Compound & Symmetry & Theory & B0 [GPa] \\
\hline
La2Ir7 & R-3m & r2SCAN meta-GGA & 211 \\
B19 WIr & - & r2SCAN meta-GGA & 359 \\